Computed values

| Formula | System | Theory | Remark | Result |
|---|---|---|---|---|
| wurtzite AlN with Mg on 16.7% of the cation sites and V on 8.33% of the cation sites | stress-free, one quasi-random Al36Mg8V4N48 cell | HSE06 hybrid DFT | this method missed its lab check | computed band gap E_g (counting any defect levels) 2.14 eV |
| rutile TiO2 | (110) film at 0% biaxial strain, space group P42/mnm | HSE06 on r2SCAN+rVV10 geometries | not checked against measurements | computed band gap E_g 3.40 eV |